First-principles data

Within PBE0-D3(BJ)/SMD//B3LYP-D4 with no outer waters, the aqueous half-reaction [MoOCl(OH)2(H2O)2] + H⁺ + e⁻ ⇌ [MoCl(OH)3(H2O)2] (remark: the same calculation in ωB97M-V/SMD missed its lab check; the method's mean absolute error on like measurements is 0.38 V) is found to have an E⁰ vs. standard hydrogen electrode of -0.17 V.
Within CCSD(T)//PBE0-D3(BJ), the gas-phase reaction WO2I2 + H2 → WO2HI + HI (remark: not checked against measurements) is found to have an enthalpy change of the reaction at 298 K of 123.1 kJ/mol.
ZrGa₂ (Cmmm, No. 65) (structure optimized with r2SCAN, axes chosen so that b > c > a) was studied in r2SCAN + Boltzmann transport with a constant mean free path (remark: not checked against measurements), where its orbital contribution to the transverse MR ratio (3-axis avg., B·λ = 100 T·nm) equals 2.3 %, its orbital contribution to the transverse MR ratio (3-axis avg., B·λ = 1000 T·nm) equals 54 %, its relative resistivity change from orbital motion in a longitudinal magnetic field, averaged over three axes at Bℓ = 100 T nm equals 1.0 % and its relative resistivity change from orbital motion in a longitudinal magnetic field, averaged over three axes at Bℓ = 1000 T nm equals 18 %.
a single gas-phase pair of neutral C and Al atoms (head-on impact, CM-frame energies, lowest electronic state obtained) was studied in scalar-relativistic CCSD(T) (remark: not checked against measurements), where its classical turning point at 1000 eV equals 0.2806 Å and its classical turning point at 3000 eV equals 0.1538 Å.
Within rev-vdW-DF2, NbCp(CO)3 adsorbed on Si-terminated NbSi2(10-12) (remark: the surface itself rearranges) is found to have a maximum C–C bond distance in the adsorbate of 1.43 Å and a largest C-O bond length inside the adsorbate of 1.25 Å.
dissociative ionization of gaseous Ge(SiCl₃)Cl₃ to GeCl₃⁺ + SiCl₃ + 2e⁻ by electron impact was studied in r2SCAN-D4//ωB97X-D3(BJ) (remark: not checked against measurements), where its Eth (thermochemical, 0 K) equals 11.27 eV.
Solute Li atoms in titanium mononitride (Fm3̄m, No. 225) (chemical-potential range limited by precipitation of the pure elements or by vacancies forming spontaneously, without other compounds as competing phases) was studied in r²SCAN (remark: not checked against measurements), where its equilibrium interstitial diffusion activation energy Q in the Ti-rich limit, measured from its lowest-energy site equals 5.44 eV and its equilibrium interstitial diffusion activation energy Q in the N-rich limit, measured from its lowest-energy site equals 7.65 eV.
Within GGA-PBEsol, Ni at the Ti position in B1 titanium monocarbide (remark: not checked against measurements) is found to have an isotropic elastic dipole (positive for lattice expansion) of -4.8 eV.
the cleavage of adsorbed SiN(C(CH₃)(NCH₃))(CH₃) into surface-bound N,N'-dimethylacetamidinate and Si* on the (0001) face of ruthenium (Me-amd: N,N'-dimethylacetamidinate) was studied in rev-vdW-DF2 (remark: not checked against measurements), where its reaction energy E_rxn, non-interacting separate adsorbates equals -0.19 eV.
Within transition-state theory on HSE06-D3(BJ)//r2SCAN+rVV10, the reaction [C4H9O3P]H* + Hf(OtBu)4 → [C4H9O3P]Hf(OtBu)3* + tBuOH (Hf(OtBu)4 = tetrakis(tert-butoxo)hafnium) at a full inhibitor layer of butylphosphonic acid (bound by BuPO3H2 + OH* → PC4H10O3* + H2O; 3.3 per nm²), less one molecule per cell, on amorphous HfO₂ with 6.7 OH/nm² (in-plane cell area 1.19 nm², pressure of the gas 10 Pa) (remark: not checked against measurements; one patch of a glass that a learned potential made; with estimated vibrations) is found to have a base-10 logarithm of the reactive sticking coefficient, 250 °C of -6.3.
polar orthorhombic (Pca21) ZrO2 with Be on 3.12% of the cation sites and compensating vacancies on 1.56% of the O sites ((111) film at +2% biaxial strain, one quasi-random Zr31BeO63 cell) was studied in GGA-PBEsol (remark: not checked against measurements), where its mean static relative permittivity at constant strain equals 30.1, its low-frequency dielectric constant along the growth direction at constant strain equals 31.7, its average high-frequency dielectric constant ε∞ equals 5.38, its static dielectric constant for E ∥ a (long axis), clamped cell equals 23.1, its low-frequency dielectric constant along [010], clamped cell equals 31.5 and its low-frequency dielectric constant along [001], the polar axis, at constant strain equals 35.7.
zinc blende AlN doped with 4.17% In on the cation sites (cell and ions relaxed to zero stress, single Al₄₆In₂N₄₈ SQS cell) was studied in r2SCAN+rVV10 (remark: not checked against measurements), where its energy relative to the wurtzite phase equals 43.6 meV per formula unit.